Computed values

r2SCAN-D4//ωB97X-D3(BJ) predicts that WO₂Cl₂ + SiH₂Cl₂ → WH(O)₂Cl + SiHCl₃ (gas-phase ligand exchange) (remark: not checked against measurements) has a ΔHr(T = 298 K) of 41.9 kJ mol⁻¹.
PBE0-D3(BJ)//ωB97X-D3(BJ) gives the protonolysis reaction SiCl(CH₃)₃(g) + CH₃CH₂OH(g) → SiCl(CH₃)₂(OCH₂CH₃)(g) + CH₄(g) a ΔHr(T = 298 K) of -105.1 kJ mol⁻¹.
ωB97M-V//ωB97X-D3(BJ) predicts that the gas-phase ligand exchange TaH3Cp2 + AlCl3 → TaH2Cp2Cl + AlHCl2 (remark: not checked against measurements) has a ΔHr(T = 298 K) of 59.3 kJ mol⁻¹, a ΔG of reaction at 100 °C and 1 bar of 55.1 kJ mol⁻¹, a ΔG of reaction at 200 °C and 1 bar of 54.0 kJ mol⁻¹, a ΔG of reaction at 300 °C and 1 bar of 52.9 kJ mol⁻¹ and a ΔG of reaction at 400 °C and 1 bar of 51.8 kJ mol⁻¹.
r2SCAN-D4//ωB97X-D3(BJ) gives the gas-phase ligand exchange Pt(acac)2 + SiH(CH3)3 → PtH(acac) + Si(CH3)3(OC(CH3)(CHC(CH3)(O))) (acac: acetylacetonate) (remark: not checked against measurements) a ΔHr(T = 298 K) of 133.2 kJ mol⁻¹.
r2SCAN-D4//ωB97X-D3(BJ) gives Al(C₂H₅)₂(CH₃) + Zn(C₂H₅)₂ → Al(C₂H₅)₃ + Zn(C₂H₅)(CH₃) (gas-phase ligand exchange) (remark: not checked against measurements) a ΔHr(T = 298 K) of -1.6 kJ mol⁻¹.
PBE0-D3(BJ)//ωB97X-D3(BJ) predicts that BBr₃ + TiCl₄ → BBr₂Cl + TiBrCl₃ (gas-phase ligand exchange) (remark: not checked against measurements) has a ΔHr(T = 298 K) of -11.5 kJ mol⁻¹.
CCSD(T)//ωB97X-D3(BJ) gives the protonolysis reaction W(OH)F₅(g) + H₂O(g) → W(OH)₂F₄(g) + HF(g) (remark: the same calculation in ωB97M-V missed its lab check on transition metals' reaction enthalpies) a ΔHr(T = 298 K) of 16.1 kJ mol⁻¹.
PBE0-D3(BJ)//ωB97X-D3(BJ) gives the gas-phase ligand exchange ZrCl4 + In(CH3)3 → Zr(CH3)Cl3 + In(CH3)2Cl (remark: not checked against measurements) a ΔHr(T = 298 K) of 21.5 kJ mol⁻¹.
PW6B95-D3(BJ)//ωB97X-D3(BJ) predicts that the gas-phase ligand exchange NiCp(NO) + AlCl3 → NiCl(NO) + AlCpCl2 (remark: not checked against measurements; spin-contaminated) has a ΔHr(T = 298 K) of 84.6 kJ mol⁻¹.
PBE0-D3(BJ)//ωB97X-D3(BJ) gives the bimolecular gas-phase abstraction step SiCl₃ + HfF₄ → SiCl₃F + HfF₃ (remark: the same calculation in ωB97M-V missed its lab check on transition metals' reaction enthalpies; strong spin-orbit coupling is left out) a ΔHr(T = 298 K) of 25.2 kJ mol⁻¹.
r2SCAN-D4//ωB97X-D3(BJ) predicts that the gas-phase oxidative addition Ir(EtCp)(CO) + CH3CH2I → Ir(C2H5)(EtCp)I(CO) (remark: the same calculation in ωB97M-V missed its lab check on transition metals' reaction enthalpies; strong spin-orbit coupling is left out) has a ΔHr(T = 298 K) of -260.6 kJ mol⁻¹.
CCSD(T)//ωB97X-D3(BJ) predicts that the gas-phase insertion Si(CH3)4 + SiF2 → CH3Si(CH3)2SiF2CH3 has a ΔHr(T = 298 K) of -131.5 kJ mol⁻¹.
ωB97M-V//ωB97X-D3(BJ) predicts that the gas-phase silylation Ni(dmap)2 + SiH2Cl2 → Ni(SiHCl2)(dmap) + Hdmap (Hdmap: 1-dimethylamino-2-propanol, dmap: 1-dimethylamino-2-propoxide) (remark: not checked against measurements; a ground state's spin is unsure) has a ΔHr(T = 298 K) of 121.6 kJ mol⁻¹, a ΔG of reaction at 100 °C and 1 bar of 96.5 kJ mol⁻¹, a ΔG of reaction at 200 °C and 1 bar of 90.5 kJ mol⁻¹, a ΔG of reaction at 300 °C and 1 bar of 84.7 kJ mol⁻¹ and a ΔG of reaction at 400 °C and 1 bar of 79.1 kJ mol⁻¹.
r2SCAN-D4//ωB97X-D3(BJ) gives the gas-phase silylation Cu(iPr-amd) + SiH2Cl2 → Cu(SiHCl2) + HiPr-amd (HiPr-amd: N,N'-diisopropylacetamidine, iPr-amd: N,N'-diisopropylacetamidinate) (remark: not checked against measurements) a ΔHr(T = 298 K) of -15.3 kJ mol⁻¹.
PBE0-D3(BJ)//ωB97X-D3(BJ) predicts that the protonolysis reaction MoOCl₃I(g) + HI(g) → MoOCl₂I₂(g) + HCl(g) (remark: the same calculation in ωB97M-V missed its lab check on transition metals' reaction enthalpies) has a ΔHr(T = 298 K) of -4.0 kJ mol⁻¹.
r2SCAN-D4//ωB97X-D3(BJ) predicts that the protonolysis reaction RuOF₄(g) + HI(g) → RuOF₃I(g) + HF(g) (remark: the same calculation in ωB97M-V missed its lab check on transition metals' reaction enthalpies) has a ΔHr(T = 298 K) of -66.3 kJ mol⁻¹.
PW6B95-D3(BJ)//ωB97X-D3(BJ) predicts that SiHCl₃ + BBr₃ → SiBrCl₃ + BHBr₂ (gas-phase ligand exchange) (remark: not checked against measurements) has a ΔHr(T = 298 K) of -17.7 kJ mol⁻¹.
PW6B95-D3(BJ)//ωB97X-D3(BJ) predicts that TaBr₅ + BCl₃ → TaBr₄Cl + BBrCl₂ (gas-phase ligand exchange) (remark: not checked against measurements) has a ΔHr(T = 298 K) of 10.4 kJ mol⁻¹.
ωB97M-V//ωB97X-D3(BJ) predicts that the gas-phase oxidative addition NbHCp2 + CH3OH → NbH2(CH3O)Cp2 (remark: this method missed its lab check on transition metals' reaction enthalpies; the path may end in a higher isomer of the product) has a ΔHr(T = 298 K) of -83.3 kJ mol⁻¹, a ΔG of reaction at 100 °C and 1 bar of -15.2 kJ mol⁻¹, a ΔG of reaction at 200 °C and 1 bar of 3.3 kJ mol⁻¹, a ΔG of reaction at 300 °C and 1 bar of 21.7 kJ mol⁻¹ and a ΔG of reaction at 400 °C and 1 bar of 40.0 kJ mol⁻¹.
PW6B95-D3(BJ)//ωB97X-D3(BJ) gives TaI₅ + SiCl₄ → TaClI₄ + SiCl₃I (gas-phase ligand exchange) (remark: not checked against measurements) a ΔHr(T = 298 K) of 7.0 kJ mol⁻¹.
PW6B95-D3(BJ)//ωB97X-D3(BJ) gives the gas-phase ligand exchange Si(CH3)4 + GeH4 → SiH(CH3)3 + GeH3CH3 (remark: not checked against measurements) a ΔHr(T = 298 K) of 17.4 kJ mol⁻¹.
r2SCAN-D4//ωB97X-D3(BJ) gives the gas-phase ligand exchange SnCl2 + SiH2Cl2 → SnHCl + SiHCl3 (remark: not checked against measurements) a ΔHr(T = 298 K) of 58.1 kJ mol⁻¹.
PBE0-D3(BJ)//ωB97X-D3(BJ) predicts that the gas-phase reaction V(N(CH₃)₂)4 + H → V(CH₃NCH₂)(N(CH₃)₂)3 + H₂ (remark: the same calculation in ωB97M-V missed its lab check on transition metals' reaction enthalpies; a ground state's spin is unsure) has a ΔHr(T = 298 K) of -76.6 kJ mol⁻¹.
ωB97M-V//ωB97X-D3(BJ) predicts that the gas-phase ligand exchange IrHF5 + SiH4 → IrH2F4 + SiH3F (remark: not checked against measurements; a species has a lower, rearranged form; strong spin-orbit coupling is left out) has a ΔHr(T = 298 K) of -281.9 kJ mol⁻¹, a ΔG of reaction at 100 °C and 1 bar of -288.2 kJ mol⁻¹, a ΔG of reaction at 200 °C and 1 bar of -290.2 kJ mol⁻¹, a ΔG of reaction at 300 °C and 1 bar of -292.3 kJ mol⁻¹ and a ΔG of reaction at 400 °C and 1 bar of -294.4 kJ mol⁻¹.
PW6B95-D3(BJ)//ωB97X-D3(BJ) gives gas-phase silyl group transfer between NbI₅ and SiH₂Cl₂ producing Nb(SiHCl₂)I₄ and HI (remark: not checked against measurements; an atom bridges the metal and another atom in the product) a ΔHr(T = 298 K) of 69.9 kJ mol⁻¹.
ωB97M-V//ωB97X-D3(BJ) gives the addition channel of the gas-phase CrO₂Cl₂ + SiH₂Cl₂ reaction leading to CrO(SiH₂ClO)Cl₃ (remark: not checked against measurements) a ΔHr(T = 298 K) of 75.9 kJ mol⁻¹, a ΔG of reaction at 100 °C and 1 bar of 137.7 kJ mol⁻¹, a ΔG of reaction at 200 °C and 1 bar of 155.3 kJ mol⁻¹, a ΔG of reaction at 300 °C and 1 bar of 172.8 kJ mol⁻¹ and a ΔG of reaction at 400 °C and 1 bar of 190.3 kJ mol⁻¹.
ωB97M-V//ωB97X-D3(BJ) predicts that the protonolysis reaction SiH(CH₃)₂(OH)(g) + H₂O(g) → SiH(CH₃)(OH)₂(g) + CH₄(g) has a ΔHr(T = 298 K) of -113.0 kJ mol⁻¹, a ΔG of reaction at 100 °C and 1 bar of -107.6 kJ mol⁻¹, a ΔG of reaction at 200 °C and 1 bar of -106.0 kJ mol⁻¹, a ΔG of reaction at 300 °C and 1 bar of -104.3 kJ mol⁻¹ and a ΔG of reaction at 400 °C and 1 bar of -102.6 kJ mol⁻¹.
ωB97M-V//ωB97X-D3(BJ) gives the gas-phase protolysis RhCl3 + HN(CH3)2 → Rh(N(CH3)2)Cl2 + HCl (remark: this method missed its lab check on transition metals' reaction enthalpies; a ground state's spin is unsure) a ΔHr(T = 298 K) of -45.6 kJ mol⁻¹, a ΔG of reaction at 100 °C and 1 bar of -44.6 kJ mol⁻¹, a ΔG of reaction at 200 °C and 1 bar of -44.0 kJ mol⁻¹, a ΔG of reaction at 300 °C and 1 bar of -43.6 kJ mol⁻¹ and a ΔG of reaction at 400 °C and 1 bar of -43.3 kJ mol⁻¹.
PW6B95-D3(BJ)//ωB97X-D3(BJ) gives the gas-phase protolysis Ni(tmeda)Cl2 + H2O2 → Ni(tmeda)(OOH)Cl + HCl (tmeda: tetramethylethylenediamine) (remark: the same calculation in ωB97M-V missed its lab check on transition metals' reaction enthalpies) a ΔHr(T = 298 K) of 73.8 kJ mol⁻¹.
CCSD(T)//ωB97X-D3(BJ) gives the gas-phase oxidative addition RhCl(CO) + SiHCl3 → RhH(SiCl3)Cl(CO) (remark: the same calculation in ωB97M-V missed its lab check on transition metals' reaction enthalpies) a ΔHr(T = 298 K) of -195.4 kJ mol⁻¹.
r2SCAN-D4//ωB97X-D3(BJ) gives the gas-phase ligand exchange Ir(Me-amd)(CO)2 + AlH3 → IrH(CO)2 + AlH2(Me-amd) (Me-amd: N,N'-dimethylacetamidinate) (remark: not checked against measurements) a ΔHr(T = 298 K) of -24.6 kJ mol⁻¹.
r2SCAN-D4//ωB97X-D3(BJ) predicts that WH₂Cl₃ + BH₃ → WH₃Cl₂ + BH₂Cl (gas-phase ligand exchange) (remark: not checked against measurements; a structure keeps a stray imaginary mode; strong spin-orbit coupling is left out) has a ΔHr(T = 298 K) of 8.5 kJ mol⁻¹.